With HSE06, we obtain for C_As in monoclinic As2Te3 (on the 4i site with 3 Te neighbours at a mean 2.67 Å) a distance from the C atom to its nearest neighbour, Te (charge +1) of 2.04 Å, a displacement of the C atom from the lattice site (charge +1) of 0.88 Å, a distance from the C atom to its nearest neighbour, Te (charge 0) of 2.08 Å and a displacement of the C atom from the lattice site (charge 0) of 0.81 Å.
With r2SCAN+rVV10, we obtain for C on Bi's site in rhombohedral Bi2Te3 in R-3m a distance from the C atom to its nearest neighbour, Te (charge 0) of 2.11 Å, a displacement of the C atom from the lattice site (charge 0) of 1.27 Å, a distance from the C atom to its nearest neighbour, Te (charge -1) of 2.18 Å and a displacement of the C atom from the lattice site (charge -1) of 0.86 Å.